Calculated properties

Task: estimate the r2SCAN meta-GGA result for HoFe6Ga6 (Immm).
Answer: volume per atom 14.1 Å³/atom